Computed values

We ran MACE-MPA-0 (machine-learned potential) on Al4Si2SeS [I-4] and found that its G_Hill is 26.15 GPa, its Young's modulus (Voigt–Reuss–Hill average) is 70.33 GPa, its ω_max(Γ) of the simulation cell is 413.6 1/cm, its excess enthalpy over a mechanical mixture of I-42d Al2SiS and I-42d Al2SiSe is 2.457 meV/atom, its Poisson's ratio ν_H in the Hill approximation is 0.345 and its polycrystalline longitudinal sound velocity is 6.612 km/s. When Zr8Cu2FeNi [P422] is calculated with EAM (force field), the G_Hill is 32.74 GPa, the Young's modulus (Voigt–Reuss–Hill average) is 90.04 GPa, the ω_max(Γ) of the simulation cell is 264.9 1/cm, the excess enthalpy over a mechanical mixture of I422 Zr4CuNi and I422 Zr4CuFe is 0.033 meV/atom, the Poisson's ratio ν_H in the Hill approximation is 0.375 and the polycrystalline longitudinal sound velocity is 4.686 km/s. We ran PET-OMat-S+D3(BJ) (machine-learned potential) on Ga4Ge4Te3S [Pm, no. 6] and found that its G_Hill is 20.86 GPa, its Young's modulus (Voigt–Reuss–Hill average) is 51.59 GPa, its ω_max(Γ) of the simulation cell is 292.2 1/cm, its excess enthalpy over a mechanical mixture of R-3m GaGeTe and R-3m GaGeS is 8.286 meV/atom and its Poisson's ratio ν_H in the Hill approximation is 0.237. When SnTe2 (tin ditelluride) [P4_2/nmc, no. 137] is calculated with r²SCAN+D3(BJ), the G_Hill is 9.50 GPa, the Young's modulus (Voigt–Reuss–Hill average) is 25.21 GPa, the c11 is 63.34 GPa, the c12 is 9.58 GPa, the c13 is 16.75 GPa and the c33 is 24.10 GPa. When In3AlSb2As2 [Amm2, no. 38] is calculated with PET-OMAD-S (machine-learned potential), the G_Hill is 23.33 GPa, the Young's modulus (Voigt–Reuss–Hill average) is 60.59 GPa, the ω_max(Γ) of the simulation cell is 307.2 1/cm, the excess enthalpy over a mechanical mixture of Amm2 In3AlSb4 and Amm2 In3AlAs4 is 18.86 meV/atom, the Poisson's ratio ν_H in the Hill approximation is 0.299 and the Vickers hardness (empirical model) is 3.522 GPa. When ZrPt4Hg2Au2 [Imm2, no. 44] is calculated with MACE-MPA-0 (machine-learned potential), the G_Hill is 33.47 GPa, the Young's modulus (Voigt–Reuss–Hill average) is 94.10 GPa, the ω_max(Γ) of the simulation cell is 167.6 1/cm, the Poisson's ratio ν_H in the Hill approximation is 0.406, the polycrystalline longitudinal sound velocity is 3.481 km/s and the polycrystalline shear wave velocity is 1.386 km/s. When YLuBi2O8 [C2, no. 5] is calculated with GGA-PBEsol, the G_Hill is 58.21 GPa, the Young's modulus (Voigt–Reuss–Hill average) is 153.3 GPa, the Poisson's ratio ν_H in the Hill approximation is 0.317, the polycrystalline longitudinal sound velocity is 4.988 km/s, the polycrystalline shear wave velocity is 2.582 km/s and the elastic Debye temperature θ_D is 367.5 K. When CaRh2Al2 [P4/mbm] is calculated with PET-MAD-S 1.6 (machine-learned potential), the G_Hill is 50.24 GPa, the Young's modulus (Voigt–Reuss–Hill average) is 133.0 GPa, the c11 is 215.2 GPa, the c12 is 105.2 GPa, the c13 is 61.22 GPa and the c33 is 244.2 GPa. We ran PET-MAD-S 1.6 (machine-learned potential) on WRu2Al [Fm-3m, no. 225] and found that its G_Hill is 83.10 GPa, its Young's modulus (Voigt–Reuss–Hill average) is 221.9 GPa, its c11 is 311.4 GPa, its c12 is 180.5 GPa, its c44 is 97.49 GPa and its Poisson's ratio ν_H in the Hill approximation is 0.335. When Sc4Ni3PtPd4Zn2Cd2 [Fmm2, no. 42] is calculated with MACE-MPA-0 (machine-learned potential), the G_Hill is 29.96 GPa, the Young's modulus (Voigt–Reuss–Hill average) is 82.54 GPa, the ω_max(Γ) of the simulation cell is 236.5 1/cm, the excess enthalpy over a mechanical mixture of P-4m2 Sc2Pt2Pd2ZnCd and P-4m2 Sc2Ni2Pd2ZnCd is 3.903 meV/atom, the Poisson's ratio ν_H in the Hill approximation is 0.378 and the polycrystalline longitudinal sound velocity is 4.221 km/s. We ran PET-OMat-S (machine-learned potential) on Y3PdIn2Al3 [P-62m, no. 189] and found that its G_Hill is 49.66 GPa, its Young's modulus (Voigt–Reuss–Hill average) is 121.8 GPa, its c11 is 124.9 GPa, its c12 is 42.10 GPa, its c13 is 49.66 GPa and its c33 is 135.2 GPa. When Al5NAs3Sb [Cm, no. 8] is calculated with PET-OMAD-S (machine-learned potential), the G_Hill is 39.70 GPa, the Young's modulus (Voigt–Reuss–Hill average) is 100.9 GPa, the Poisson's ratio ν_H in the Hill approximation is 0.270, the polycrystalline longitudinal sound velocity is 5.628 km/s, the polycrystalline shear wave velocity is 3.158 km/s and the elastic Debye temperature θ_D is 381.3 K.